DFT results

We ran PET-OMAD-S (machine-learned potential) on gamma-molybdenum monocarbide (-1% biaxial strain in the (0001) plane) and found that its volume is 10 Å³ per atom.